Simulation summary

An O atom (bonded to 2 In and 1 Ga; 3.91 Å from the defect) at an O vacancy with one H 3.9 Å away (charge -1; as H on metal; the missing O was bonded to 2 In and 1 Zn; the metals nearest to the vacant site are Ga at 1.1 Å, Zn at 1.8 Å, Zn at 2.0 Å, In at 3.3 Å and Zn at 3.4 Å) in a-In–Ga–Zn–O with cation ratio In:Ga:Zn = 3:1:1 was studied in HSE06 on r2SCAN geometries (remark: such values missed their lab check; a learned potential made the glass; it may ionize in a larger cell; metals trap two of the electrons, and in HSE06 such forms are almost never as stable as charge +1), where its electric quadrupole coupling constant C_Q of the O-17 nucleus equals 5.67 MHz.

An O atom (bonded to 1 Ga and 3 Zn; to 1 Ga and 2 Zn without the defect; 3.43 Å from the defect) at interstitial H (charge -1; as a hydroxyl; nearest metals In at 2.7 Å, Zn at 2.7 Å, Ga at 2.8 Å, Zn at 2.8 Å and Zn at 3.3 Å) in a-In–Ga–Zn–O with cation ratio In:Ga:Zn = 5:1:6 was studied in r²SCAN (remark: such values missed their lab check; a learned potential made the glass; it may ionize in a larger cell; metals trap two of the electrons, and in HSE06 such forms are almost never as stable as charge +1; the sign means little, as η is near 1), where its electric quadrupole coupling constant C_Q of the O-17 nucleus equals -3.06 MHz and its quadrupole asymmetry parameter η equals 0.95.

An O atom (bonded to 1 Ga and 3 Zn; 2.99 Å from the defect) at interstitial H (charge -1; as H on metal; nearest metals Zn at 1.6 Å, Zn at 1.8 Å, Ga at 2.9 Å, Zn at 3.2 Å and Zn at 3.3 Å) in amorphous gallium-zinc oxide (1:1 Ga:Zn) was studied in r²SCAN (remark: such values missed their lab check; a learned potential made the glass; usually not the lowest form at this charge), where its electric quadrupole coupling constant C_Q of the O-17 nucleus equals 1.63 MHz and its quadrupole asymmetry parameter η equals 0.71.

An O atom (bonded to 1 Ga and 2 Zn; 3.19 Å from the defect) at an O vacancy with one H 2.9 Å away (charge -1; as H on metal; the missing O was bonded to 1 Ga and 3 Zn; the metals nearest to the vacant site are Zn at 1.7 Å, Ga at 1.7 Å, Zn at 1.7 Å, Zn at 2.6 Å and Zn at 2.9 Å) in a-In–Ga–Zn–O with cation ratio In:Ga:Zn = 1:3:6 was studied in HSE06 on r2SCAN geometries (remark: such values missed their lab check; a learned potential made the glass; metals trap two of the electrons, and in HSE06 such forms are almost never as stable as charge +1), where its electric quadrupole coupling constant C_Q of the O-17 nucleus equals 4.53 MHz.